antipolar orthorhombic (Pbca) HfO2 doped with 6.25 cat.% Mg, charge-compensated by oxygen vacancies on 3.12% of the O sites, lattice-matched to the polar phase's (111) plane under +2% biaxial strain, own minimum-energy orientation, cation disorder from a single Hf30Mg2O62 SQS by r²SCAN+rVV10 -> mean Bader charge on Mg atoms 1.77 e, mean Bader charge on Hf atoms 2.73 e, mean Bader charge on O atoms -1.38 e
tetragonal P42/nmc Hf0.75Zr0.25O2 with Mg substituting 6.25% of the cation sites and charge-compensating vacancies on 3.12% of the O sites, no applied stress, one SQS realization with cell contents Hf23Zr7Mg2O62 by r²SCAN+rVV10 (remark: the tetragonal cell is distorted, and is tetragonal only on average) -> mean Bader charge on Mg atoms 1.77 e, mean Bader charge on Hf atoms 2.73 e, mean Bader charge on Zr atoms 2.70 e, mean Bader charge on O atoms -1.37 e